Computed values

vacuum-separated ZrO₂ (101) slab containing 8 cation planes and constructed from the non-centrosymmetric orthorhombic structure (space group Pca2_1), polar c direction, ε∥ = -3% (biaxial), both faces bare, their signs taken from the polarization as cut by LDA on r²SCAN+rVV10 geometries (remark: not checked against measurements; the film left that phase as it relaxed, and what it became depends on the search) => excess energy per surface area (mean of both faces, relative to the equally strained crystal) 1.992 J/m², energy relative to the bulk monoclinic (P21/c) phase without strain 611.3 meV per cation, vacuum level at the polarization's positive face minus that at its negative face 0.00 eV
vacuum-separated HfO₂ (111) slab containing 5 cation planes and constructed from the non-centrosymmetric orthorhombic structure (space group Pca2_1), polar axis along c, 4 HF adsorbed on each surface per 45 Å² cell by r²SCAN on r²SCAN+rVV10 geometries (remark: not checked against measurements; includes the effect of the field from its faces' net charge) => excess energy per surface area (mean of both faces, relative to the crystal and free HF at 0 K) -0.884 J/m², energy relative to the bulk monoclinic (P21/c) phase and free HF at 0 K -186.1 meV per cation, energy change from the bare film (per HF taken up, negative if favorable) -1.672 eV
vacuum-separated Hf₀.₅Zr₀.₅O₂ (011) slab containing 5 cation planes and constructed from the non-centrosymmetric orthorhombic structure (space group Pca2_1), polar axis along c, alternating Hf and Zr planes, clean surfaces by one-shot HSE06 on r²SCAN+rVV10 orbitals and geometries (remark: not checked against measurements; includes the effect of the field from its faces' net charge; it may have no barrier to the lower form; only metastable) => excess energy per surface area (mean of both faces, relative to the crystal) 1.652 J/m², energy relative to the bulk monoclinic (P21/c) phase 838.9 meV per cation
a free-standing (0001) film of 5 cation layers cut from wurtzite (P63mc) ZnO, bare, faces named by its polarization as cut by PBEsol on r²SCAN+rVV10 geometries (remark: not checked against measurements; the film left that phase as it relaxed, and what it became depends on the search) => excess energy per surface area (mean of both faces, relative to the crystal) 1.355 J/m², energy relative to the bulk wurtzite (P63mc) phase 305.7 meV per cation, vacuum level at the polarization's positive face minus that at its negative face -0.02 eV
(0001)-cut slab of B4 (wurtzite, P63mc) GaN with 2 cationic layers and vacuum on both sides, bare, faces named by its polarization as cut by r²SCAN+rVV10 (remark: not checked against measurements; the film left that phase as it relaxed, and what it became depends on the search) => excess energy per surface area (mean of both faces, relative to the crystal) 1.577 J/m², energy relative to the bulk wurtzite (P63mc) phase 864.3 meV per cation, vacuum level at the polarization's positive face minus that at its negative face 0.00 eV
a free-standing (001) film of 2 cation layers cut from α-PbO2-type (Pbcn) TiO2, indexed on a 4.5 × 5.5 × 4.9 Å cell, bare by LDA on r²SCAN+rVV10 geometries (remark: not checked against measurements; the film left that phase as it relaxed, and what it became depends on the search) => excess energy per surface area (mean of both faces, relative to the crystal) 1.271 J/m², magnitude of the difference between its faces' vacuum levels 0.00 eV